First-principles data

Mo2TaZr (Fm-3m) by HSE06 → density of states within about 0.2 eV of the Fermi level 1.024 states/eV per atom, mean Fermi velocity 5.819 10⁵ m/s
MnCr2Zr (F-43m) by AM05 → density of states within about 0.2 eV of the Fermi level 0.716 states/eV per atom, mean Fermi velocity 3.885 10⁵ m/s
C49 zirconium disilicide, -1.5% [100] uniaxial strain by WC → density of states within about 0.2 eV of the Fermi level 0.248 states/eV per atom
CuRu5 (P-6m2) by OFR2 → density of states within about 0.2 eV of the Fermi level 0.849 states/eV per atom
Z phase (CrTaN), under biaxial strain of +1% in the (100) plane, other dimensions fixed by r2SCAN+SOC → density of states within about 0.2 eV of the Fermi level 0.344 states/eV per atom, energy relative to the unstrained cell 4.854 meV/atom, mean in-plane stress, positive in tension 6.858 GPa
Ba2IrCu (R3m), at 1 GPa by r2SCAN+D3(BJ) → density of states within about 0.2 eV of the Fermi level 0.421 states/eV per atom, mean Fermi velocity 2.916 10⁵ m/s
rutile WO2 (P42/mnm), +0.5% biaxial strain in the (100) plane by TM → density of states within about 0.2 eV of the Fermi level 0.259 states/eV per atom, energy relative to the unstrained cell 0.530 meV/atom, mean in-plane stress, positive in tension 1.736 GPa
AlZrSr2O6 (Fm-3m), at the lattice parameters of Sr2TiAlO6 by WC → density of states within about 0.2 eV of the Fermi level 0.440 states/eV per atom
In2FeSi (P6_3/mmc) by r²SCAN (remark: doubtful: it relaxed to a cell whose proportions differ from the given one's by over 8%) → density of states within about 0.2 eV of the Fermi level 0.514 states/eV per atom, spin polarisation near the Fermi level -12.56 %, elastic constant C11 68.79 GPa, elastic constant C12 102.1 GPa, elastic constant C13 33.98 GPa, elastic constant C33 50.77 GPa
TaSi4C3Ge2 (Cm) by r²SCAN → density of states within about 0.2 eV of the Fermi level 0.315 states/eV per atom
Al2Cu2NiRhNb2 (P-4m2) by GGA-PBEsol → density of states within about 0.2 eV of the Fermi level 0.419 states/eV per atom, shear modulus (Hill average) 48.91 GPa, Young's modulus (Hill average) 135.1 GPa, elastic constant C11 284.4 GPa, elastic constant C12 105.9 GPa, elastic constant C13 177.8 GPa
Cr4NbHf (F-43m), +3% biaxial strain parallel to (110) by HSE06 → density of states within about 0.2 eV of the Fermi level 0.420 states/eV per atom, energy relative to the unstrained cell 24.29 meV/atom, mean in-plane stress, positive in tension 8.499 GPa
Ga2Ni2MgLa (P-3m1), under 6 GPa pressure by r²SCAN → density of states within about 0.2 eV of the Fermi level 0.543 states/eV per atom
L12 Ir3V by r²SCAN → density of states within about 0.2 eV of the Fermi level 0.480 states/eV per atom, mean Fermi velocity 5.218 10⁵ m/s
AgIrSc2 (P4/mmm) by r²SCAN → density of states within about 0.2 eV of the Fermi level 0.571 states/eV per atom, mean Fermi velocity 5.207 10⁵ m/s
CoW (Pmma) by LDA → density of states within about 0.2 eV of the Fermi level 0.855 states/eV per atom, mean Fermi velocity 3.827 10⁵ m/s
D022 Pd3V, strained +3% in shear between [100] and [001] by GGA-PBEsol → density of states within about 0.2 eV of the Fermi level 0.834 states/eV per atom, mean Fermi velocity 2.893 10⁵ m/s, spin polarisation near the Fermi level 19.71 %, largest spin moment on one atom 0.326 μB, energy relative to the unstrained cell 5.009 meV/atom, shear stress 3.794 GPa
MoGeO2 (C2/m), -3% biaxial strain in the (010) plane, other dimensions held by TPSS → density of states within about 0.2 eV of the Fermi level 0.319 states/eV per atom, mean Fermi velocity 6.467 10⁵ m/s
CuLaBaO4 (I4mm), +1% biaxial strain parallel to (001) by GGA-PBEsol → density of states within about 0.2 eV of the Fermi level 0.246 states/eV per atom, energy relative to the unstrained cell 1.397 meV/atom, mean in-plane stress, positive in tension 1.728 GPa
Si2Ge3C (Imm2), under 20 GPa pressure by r²SCAN → density of states within about 0.2 eV of the Fermi level 0.037 states/eV per atom
Au2LaSrP2 (P-3m1), [11-20] axis strained by -3.6%, remaining dimensions unchanged by r2SCAN-L → density of states within about 0.2 eV of the Fermi level 0.352 states/eV per atom
InPt2Si2 (C2/m) by r2SCAN-L → density of states within about 0.2 eV of the Fermi level 0.243 states/eV per atom
Cu2NiIr (P4mm) by HSE06 → density of states within about 0.2 eV of the Fermi level 0.629 states/eV per atom, mean Fermi velocity 4.062 10⁵ m/s
GaTi6Si (Pm-3) by HSE06 → density of states within about 0.2 eV of the Fermi level 1.063 states/eV per atom